formula, system, method, remark, mean anion shift relative to the cation sublattice [Å], path-averaged effective charge of an anion [e]
"vacancy-compensated Sm-doped Pca2₁ HfO₂, Sm on 12.5% of cation sites and vacancies on 3.12% of O sites", "fully relaxed, one Hf₂₈Sm₄O₆₂ SQS, uniform shift-across (SA) switching path through Pbcm, O passing through the cation planes", r²SCAN+rVV10, -, 0.754, -2.02
"vacancy-compensated Lu-doped Pca2₁ ZrO₂, Lu on 6.25% of cation sites and vacancies on 1.56% of O sites", "fully relaxed, one Zr₃₀Lu₂O₆₃ SQS, uniform shift-across (SA) switching path through Pbcm, O passing through the cation planes", r²SCAN+rVV10, -, 0.715, -2.01
"HfO₂ in the polar orthorhombic Pca2_1 structure with La replacing 3.12% and Sc replacing 3.12% of the cations, charge-balanced by vacancies on 1.56% of the O sites", "zero stress, single Hf₃₀LaScO₆₃ SQS, homogeneous polarization switching via the tetragonal phase", r²SCAN+rVV10, the tetragonal structure is distorted, 0.537, -1.94
"vacancy-compensated Ca-doped Pca2₁ Hf₀.₅Zr₀.₅O₂, Ca on 3.12% of cation sites and vacancies on 1.56% of O sites", "(111) film, +1% biaxial strain, Zr₁₆Hf₁₅CaO₆₃ SQS cell, homogeneous polarization switching via the tetragonal phase", r²SCAN+rVV10, -, 0.512, -1.96
polar o-phase of Hf₀.₅Zr₀.₅O₂ (Pca2₁), "(001) film, -1% biaxial strain, Hf₁₆Zr₁₆O₆₄ SQS cell, homogeneous polarization switching via the tetragonal phase", r²SCAN+rVV10, -, 0.591, -2.00
wurtzite-structure GaN containing 8.33 at.% calcium and 4.17 at.% tantalum relative to total cations, "unstressed, one Ga₄₂Ca₄Ta₂N₄₈ SQS, uniform polarity inversion across the flat-layer hexagonal state", r²SCAN+rVV10, -, 1.259, -2.98
Ge-substituted wurtzite Zn₀.₆₇Mg₀.₃₃O (cation-site fraction 2.08%) with compensating cation vacancies (cation-site fraction 2.08%), "unstressed, one Zn₃₀Mg₁₆GeO₄₈ SQS, uniform polarity inversion across the flat-layer hexagonal state", r²SCAN+rVV10, -, 1.173, -2.01
"vacancy-compensated Mn-doped Pca2₁ ZrO₂, Mn on 6.25% of cation sites and vacancies on 3.12% of O sites", "σ = 0, one Zr₃₀Mn₂O₆₂ SQS supercell, coherent polarization reversal with polar/spacer layer exchange", r²SCAN+rVV10, -, 0.526, -1.98
polar orthorhombic Hf₀.₅Zr₀.₅O₂ (space group 29) with a cation-site Ce fraction of 6.25%, "biaxially strained (+1%) (001) film, single Hf₁₅Zr₁₅Ce₂O₆₄ SQS, coherent polarization reversal, O-crossing path through Pbcm (cation planes traversed)", r²SCAN+rVV10, -, 0.726, -2.07
"Al-doped polar orthorhombic (Pca2_1) Hf₀.₅Zr₀.₅O₂ with Al on 6.25% of cation sites, compensating vacancies on 1.56% and uncompensated vacancies on 3.12% of the O sites", "fully relaxed, one Hf₁₅Zr₁₅Al₂O₆₁ SQS, uniform shift-across (SA) switching path through Pbcm, O passing through the cation planes", r²SCAN+rVV10, -, 0.754, -2.03
polar orthorhombic (Pca21) ZrO2 with Pb on 9.38% of the cation sites and compensating vacancies on 4.69% of the O sites, "stress-free, one quasi-random Zr29Pb3O61 cell, uniform polarization reversal with oxygen crossing the cation planes, through Pbcm", r²SCAN+rVV10, -, 0.669, -2.08
"vacancy-compensated Ca-doped Pca2₁ HfO₂, Ca on 3.12% of cation sites and vacancies on 1.56% of O sites", "biaxially strained (-3%) (001) film, single Hf₃₁CaO₆₃ SQS, coherent polarization reversal, O-crossing path through Pbcm (cation planes traversed)", r²SCAN+rVV10, -, 0.680, -1.94